{"compound": "monoclinic HfO2", "system": "Ca_Hf-Nb_Hf, charge -1, atom: O with 1 Nb at 1.87 Å, 1 Hf at 2.10 Å and 1 Ca at 2.38 Å, 1.9 Å from the defect", "method": "HSE06 ΔSCF on r2SCAN geometries", "remark": "such values missed their lab check", "O 1s core-level shift relative to the same site in the perfect crystal [eV]": -0.06, "O 1s core-level shift with respect to the site-averaged pristine bulk value [eV]": -0.32}
{"compound": "gaseous GeCl2(OH)", "system": "name: dichloro(hydroxo)germanium", "method": "binary-encounter-Bethe (BEB) theory on G0W0 levels//ωB97X-D3(BJ)", "remark": "this method missed its lab check", "peak electron-impact total ionization cross section (TICS) [Å²]": 11.8}